Calculated properties

Within DFT (r2SCAN), the (10-10) surface of calcium vanadium germanide (CaVGe₃) in P6₃/mmc, no. 194 (15.9 Å thick layer) is found to have a density of states within about 0.2 eV of the Fermi level of 0.312 states/eV per atom.